Computed values

conversion of surface-bound CH3OH to surface-bound CH3O and one H adatom on Rh(211) with acac preadsorbed at an areal density of 1.7 nm⁻², 1.78 nm² cell, acac: acetylacetonate
functional: rev-vdW-DF2
remark: this method missed its lab check on clean surfaces' barriers; the barrier may be too high, as the path starts above the reactants' lowest state; any barrier to entering the layer is left out
E_TS − E(gas-phase reactant): -0.23 eV

bare Mo(110) slab, C atom (bonded to H and 2 C, and to Mo of the surface; C-C 1.45 Å, C-surface Mo 2.20 Å; one of 3 alike) of intact adsorbed aniline, coverage 0.89 per nm²
functional: r2SCAN ΔSCF on r2SCAN+rVV10 geometries
remark: not checked against measurements
core-level C 1s binding-energy shift (relative to C bonded to H and 2 C in gaseous aniline, a mean over 3 such atoms, after adding the adsorbate-free surface's work function): -0.88 eV
initial-state part of the C 1s shift (relative to C bonded to H and 2 C in gaseous aniline, a mean over 3 such atoms, after adding the adsorbate-free surface's work function): 1.80 eV
final-state (screening) part of the C 1s shift (relative to C bonded to H and 2 C in gaseous aniline, a mean over 3 such atoms, after adding the adsorbate-free surface's work function): -2.68 eV

low quartz (O2Si), zirconium-arsenic pair (Zr_Si–As_Si), net spin 0 μB at charge +1 and 1 μB at charge 0
functional: r2SCAN meta-GGA
remark: one charge is never the lowest (negative U); such values missed their lab check
lattice relaxation energy in charge state +1, starting from the relaxed structure of charge state 0: 2.78 eV
lattice relaxation energy in charge state 0, starting from the relaxed structure of charge state +1: 2.51 eV

clean GaP(110) surface, etch step (*P)2(*PH)GaBr → the surface without it + GaBr(g) (GaBr leaving; once the site has reacted with 1 HBr), 1.25 nm² cell
functional: rev-vdW-DF2//r2SCAN+rVV10
remark: not checked against measurements; a spin crossing wasn't calculated; a structure isn't fully relaxed; it's only for a move to another site; its electronic state is in doubt; the saddle may be that of another motion
activation energy E_a: 2.65 eV
reverse barrier height referenced to the adsorbed products: 1.12 eV

clean Ge(100)-p(2×2) surface with asymmetric dimers, C atom (bonded to 2 H, O and C; one of 4 alike) of intact adsorbed Si(OEt)4, coverage 0.78 per nm²
functional: r2SCAN ΔSCF on r2SCAN+rVV10 geometries
remark: not checked against measurements
core-level C 1s binding-energy shift relative to C bonded to 2 H, O and C in gaseous Si(OEt)4: -0.22 eV
initial-state part of the C 1s shift (relative to C bonded to 2 H, O and C in gaseous Si(OEt)4): 1.13 eV
final-state (screening) part of the C 1s shift (relative to C bonded to 2 H, O and C in gaseous Si(OEt)4): -1.35 eV

Ti/C co-doped Al0.75Sc0.25N (8.33% Ti on metal sites, 8.33% C on anion sites) constrained to the flat-layered hexagonal geometry, stress-free, one quasi-random Al32Sc12Ti4C4N44 cell
functional: HSE06 on r2SCAN+rVV10 geometries
remark: not checked against measurements
relative energy with respect to the wurtzite phase: 87.2 meV per formula unit

hydroxylated monoclinic HfO2(-111), with 2.3 terminal OH, 2.3 bridging OH and 2.3 H2O per nm², one impact of a neutral 25 eV Ar atom, incident along the normal, on a line that passes 1.16 Å from H 0.2 Å above the top and 1.18 Å from O 0.3 Å below the top, slab at 0 K, depths below the host's highest atom, negative above it
functional: r2SCAN molecular dynamics
remark: the total energy wasn't well conserved; one trajectory, not a mean
E_kin of the slab at 1.2 fs: 0.00 eV
E_kin of the slab at 7.1 fs: 0.00 eV
E_kin of the slab at 13 fs: 0.05 eV
E_kin of the slab at 19 fs: 1.04 eV
E_kin of the slab at 26.1 fs: 4.64 eV
E_kin of the slab at 33.9 fs: 6.84 eV

IrSi [Pnma, orthorhombic], F bound to the Si vacancy, F next to 4 Ir, including the vacancy's formation, F taken from F2 gas, removed Si referred to the pure element
functional: RPBE on rescaled r2SCAN geometries
remark: not checked against measurements
energy of solution ΔE_sol (ZPE not included): 2.05 eV
energy of solution corrected for zero-point vibrations using r2SCAN frequencies: 2.06 eV

splitting of surface-bound MoCl4 into adsorbed MoCl3 and one chlorine adatom on the silicon-terminated (112) face of tetragonal MoSi2 precovered with 5.6 iodine atoms per square nanometer, 1.24 nm² cell
functional: harmonic transition-state theory on rev-vdW-DF2
remark: this method missed its lab check on clean surfaces' barriers; the barrier may be too high, as the path starts above the reactants' lowest state; the saddle has no imaginary mode on a rigid slab; the surface itself rearranges; the layer rearranges into a higher form than its reference, and a lower one may exist; the search may have missed a lower arrangement of the layer; may be too fast, as any rise to the separated fragments isn't counted
log10 γ (reaction probability per gas-phase collision with the surface, no blocking by the layer, 300 °C): -7.5

Pca2₁ ZrO2:C (3.12% anion-site substitution, 3.12% of O sites vacant for charge compensation), stress-free, Zr32C2O60 cell, lowest unconstrained path found for polarization reversal in 32 formula units
functional: DFT (PBEsol)
remark: not checked against measurements; its saddle is one of uniform reversal
switching barrier E_b: 44.5 meV per formula unit

aqueous Si-O bond cleavage by H3PO4 in the silylated oxide or low-k film cluster model Si(OH)3-OSi(CH3)3, 3 further explicit waters, etchant at 1 mol/L, associative path
functional: ωB97M-V/SMD//B3LYP-D4
remark: this method missed its lab check
gas-phase electronic contribution to the activation free energy at 25 °C: -40.6 kJ mol⁻¹
continuum solvation contribution to the Gibbs energy of activation at 25 °C: 47.3 kJ mol⁻¹
ZPE contribution to ΔG‡ at 25 °C: 7.2 kJ mol⁻¹
thermal enthalpy component of the free energy barrier at 25 °C: -6.2 kJ mol⁻¹
ΔG‡ − ΔH‡ at 25 °C (entropic term, −TΔS‡): 70.8 kJ mol⁻¹

hydroxylated α-Al2O3(0001) surface bearing 15.3 bridging OH per nm², reaction O-H* + YCp3 → O-Y(C5H5)2* + CpH (first ligand exchange), 1.37 nm² cell
functional: transition-state theory on HSE06-D3(BJ)//r2SCAN+rVV10
remark: r2SCAN+rVV10 missed its lab check on barriers
log10 k for the surface reaction of the adsorbed reactant (k in s⁻¹, 100 °C): -0.4
log10 k for the surface reaction of the adsorbed reactant (k in s⁻¹, 200 °C): 2.4
log10 k for the surface reaction of the adsorbed reactant (k in s⁻¹, 300 °C): 4.2
log10 k for the surface reaction of the adsorbed reactant (k in s⁻¹, 400 °C): 5.4

hydroxylated anatase TiO2(001) with 4.7 terminal OH/nm², etch step *Ti + *OH + HI(g) → *Ti-I + H2O(g) (HI turning OH into H2O), 1.28 nm² cell
functional: r2SCAN+rVV10
remark: the saddle covers only a later part of the step; the saddle may be that of another motion
net Bader charge on the reacting O atom at the saddle point: -1.24 e
net Bader charge on the reacting I atom at the saddle point: -0.63 e
net Bader charge on the reacting H atom at the saddle point: 0.58 e

Ti diffusion along the Σ3 (111)[1-10] symmetric tilt grain boundary in bcc W
functional: DFT (PBEsol)
remark: the same calculation in r2SCAN missed its lab check
relative energy of substitutional Ti, referenced to the most stable Ti state there: 0.00 eV
energy of substitutional Ti paired with an W-site vacancy, relative to the lowest-energy Ti state there: 1.32 eV
ΔE of the Ti interstitial or interstitialcy vs. the most stable Ti configuration there: 0.79 eV

cubic O3Sc2, vacancy on the scandium sublattice, on the Sc site with 6 O neighbours at a mean 2.12 Å, net spin 0 μB at charge -1 and 1 μB at charge -2, in a metastable form at charge -2
functional: DD-r2SCAN
remark: one charge is never the lowest (negative U)
offset ΔQ of the potential energy curve minima for charge states -1 and -2: 5.23 amu^½ Å
max. atomic displacement, -1/-2: 0.81 angstrom

4H-SiC(000-1) with one H on each top C atom, after adsorbing 3.1 HF per nm², 0.98 nm² cell
functional: HSE06//r2SCAN+rVV10
remark: a rebuilt layer, which a real surface needn't reach; on the hexagonally stacked one of this polytype's two terraces; r2SCAN+rVV10 missed its lab check on level shifts
surface-modification-induced change in vacuum level relative to the electrostatic potential at the slab center: 0.88 eV

α-Ga2O3 (R-3c) with Sn at 3.12% of the Ga positions and a dopant density of 1.3 × 10²¹ /cm³, periodic array of neutral dopants, at the undoped r2SCAN lattice, no spin-orbit coupling
functional: r2SCAN meta-GGA
remark: not checked against measurements
electron–dopant coupling strength (RMS matrix element × cell volume, Δk = 0.70 Å⁻¹, 1.31 eV from the CB edge): 79 eV Å³

β-Si3N4(0001) with 6.0 × 10¹⁴ NH2/cm² and 6.0 × 10¹⁴ NH/cm², etch step (*N)2(*NH)Si(OH) + H2O(g) + NH3(g) → (*N)(*NH)Si(OH)2 + *NH + NH3(g) (H2O breaking the Si-N back bond (to *N), with NH3 as the proton's relay), 1.50 nm² cell
functional: r2SCAN+rVV10
remark: not checked against measurements
energy change on co-adsorbing the two unreacted molecules (negative means bound): -0.96 eV
E(separated products) − E(separated reactants): 0.88 eV
overall reaction energy at the best site identified (reactants and products both separated): 0.03 eV
reaction energy from separated reactants to adsorbed products: 0.58 eV

B2Nb [P6/mmm, hexagonal], vacancy-mediated hafnium diffusion, on Nb's site, paired with a vacancy of Nb
functional: r2SCAN meta-GGA
remark: not checked against measurements; the ideal crystal is unstable in this method
solute–vacancy binding energy (positive = attractive): 0.03 eV

the aqueous cleavage of the Hf-N bond of HfF3-NH2 (a cluster model of the oxidised surface of a nitride of Hf) by H2O2 (keeping its O-O bond), 3 further explicit waters, etchant at 1 mol/L, a path on which the metal first binds the new group
functional: ωB97M-V/SMD//B3LYP-D4
remark: this method missed its lab check; the change with temperature is unreliable; the metal has fewer neighbors than in many solids, so may react far more easily than its film; the metal may hold too few waters; ωB97M-V's barriers on metals are below measured ones
Gibbs free energy of activation ΔG‡ at 80 °C for the greatest climb from the reactants or any previously reached minimum: 43.0 kJ mol⁻¹
lg(k/s⁻¹) per bond from Eyring theory at 80 °C and c(etchant) = 1 mol/L: 6.5

F diffusion along the coincidence interface of W(001) with TiN(001), matched at 8:9 surface cells, rotated by 45°, TiN strained by -0.2% and -0.2%
functional: r2SCAN meta-GGA
remark: this method missed its lab check; an idealized interface
ΔE for moving the solute from its most stable bulk W site to the segregation site (negative = downhill): -5.18 eV

amorphous In-Zn-O with In:Zn = 1:5, O atom (bonded to 2 In and 1 Zn; 3.64 Å from the defect) at interstitial H (charge +1; as a hydroxyl; nearest metals Zn at 2.3 Å, Zn at 2.4 Å, Zn at 2.8 Å, Zn at 2.8 Å and Zn at 2.8 Å)
functional: r2SCAN meta-GGA
remark: such values missed their lab check; a learned potential made the glass
oxygen-17 quadrupolar coupling C_Q: 5.63 MHz
electric-field-gradient (EFG) asymmetry η: 0.29

amorphous Ga-Zn-O with Ga:Zn = 5:1, O atom (neighbours Ga at 1.82 Å (which has 4 O), Ga at 1.91 Å (4 O), Ga at 2.06 Å (6 O); 2.67 Å from the defect) at an O vacancy (charge 0; the missing O was bonded to 3 Ga; nearest metals Ga at 1.6 Å, Ga at 1.6 Å, Ga at 2.3 Å, Ga at 3.3 Å and Ga at 3.7 Å), 1 eV broadening, energy scale calibrated to ZnO's measured peak
functional: r2SCAN with half a core hole
remark: such values missed their lab check; a learned potential made the glass
O K-edge absorption threshold (taken at a cross-section of 0.25 Mb): 532.54 eV
normalized first moment of the O K-edge XAS spectrum over 528–548 eV: 539.01 eV
O K-edge XANES peak energy (peak 1 of 3): 534.1 eV
photon energy of O K-edge absorption peak 2 of 3: 536.7 eV
position of the 3rd of 3 oxygen K-edge X-ray absorption peaks: 541.3 eV

fluorine-terminated m-ZrO2(-111) with a F surface density of 18.0 nm⁻², ligand transfer F* + SOCl2 → Cl* + SOFCl, which hands Cl to a top Zr atom (originally bonded to 5 F and 3 O), 1.33 nm² cell
functional: RPBE//r2SCAN+rVV10
remark: not checked against measurements; the starting site has a lower form; the surface is metastable, as it has a lower form
reactant adsorption energy before reaction (negative means binding): 0.33 eV

single Cu adatom on Pd-substituted Al(111) (Pd in 1/4 of the top layer)
functional: transition-state theory on RPBE with r2SCAN+rVV10's prefactor
remark: not checked against measurements; a lower route may have been missed; a lower site may have been missed; the adatom is metastable, as it's lower once it enters or rearranges the surface; the adatom is partly embedded, or the surface buckles under it; probably depends on the cell's size; the added element's arrangement is assumed; the prefactor is assumed, and may be tenfold off
exchange rate per path with a surface atom at 25 °C: 1.2e+09 s⁻¹
exchange rate per path with a surface atom at 100 °C: 6.4e+09 s⁻¹
exchange rate per path with a surface atom at 250 °C: 4.2e+10 s⁻¹
exchange rate per path with a surface atom at 400 °C: 1.2e+11 s⁻¹

wurtzite ZnO [P63mc], Ag on Zn's site next to N on O's site, charge +3, spin 1/2, about Cs symmetry, nucleus: O with 4 Zn at 1.98 to 2.01 Å, 4.82 Å from the atom with the most spin
functional: HSE06 hybrid DFT
l = 1 component of the spin population in the atom's PAW sphere: -0.013 electrons

freestanding (101)-oriented tetragonal Hf0.5Zr0.5O2 (P42/nmc) thin film with a thickness of 5 cation layers, indexed on a 3.6 × 3.6 × 5.2 Å cell, Hf and Zr in alternate planes, with 3 H2O taken up on each face per 45 Å² cell
functional: r2SCAN on r2SCAN+rVV10 geometries
remark: not checked against measurements; it may have no barrier to the lower form; sensitive to the arrangement of H; only metastable
magnitude of the vacuum potential step across the slab: 0.07 eV

dissociation of adsorbed AlH(CH3)2 into adsorbed AlH(CH3) and CH3 on the Al/Ni-terminated NiAl(110) surface already bearing 5.3 CH3 per nm², 0.94 nm² cell
functional: harmonic transition-state theory on rev-vdW-DF2
remark: this method missed its lab check on clean surfaces' barriers
log10(k_f/s⁻¹) at 200 °C: 6.8
log10(k_f/s⁻¹) at 300 °C: 7.8
log10(k_f/s⁻¹) at 400 °C: 8.5
log10 of the backward rate constant in site⁻¹ s⁻¹ at 300 °C and unit coverages: 10.1
log10 γ (reaction probability per gas-phase collision with the surface, no blocking by the layer, 300 °C): 0.0

OH adsorbed on TiN(111), with a full layer of F in the places of the next N, coverage 1.08 per nm², intact
functional: vdW-DF2
remark: not checked against measurements; an idealized termination; at best metastable, as a reacted form is lower in r2SCAN+rVV10; a bond of the surface opens
adsorption energy (negative if bound): -3.04 eV

dimerized Si(100) slab (2×1 reconstruction, one terminal H per dimer atom), band of the antisymmetric C-H stretch of CH2 bonded to two C (mixed with the antisymmetric C-H stretch of CH2 bonded to C and Si; one mode per cell) at the reacting site after the step Si-H* + Si(nPr)(OMe)3 → Si-Si(nPr)(OMe)2* + MeOH, 1.2 nm² cell
functional: r2SCAN+rVV10
remark: not checked against measurements; the product may have lower forms
IR intensity per cell with the field normal to the surface: 0.7 km/mol

single O vacancy in the near-interface region of an amorphous Al2O3/(-201)-oriented β-Ga2O3 structure, 3.4 Å into the amorphous Al2O3 from interface 1, at a site bonded to 3 Al
functional: HSE06 hybrid DFT
remark: one site in one model
total spin magnetic moment (q = 0): 0.00 μB
closest Al–Al distance across the vacancy at charge 0: 2.56 angstrom

alpha-Ga2O3, magnesium in an interstitial position, charge +2
functional: HSE06 (partly with r2SCAN force constants) + T-matrix
remark: not checked against measurements; the defect's scattering is probably a little low; a charged defect's resonance can depend on the cell's size
frequency of the lowest phonon-scattering resonance, sharp or broad, determined from scattering phase shifts: 3.3 THz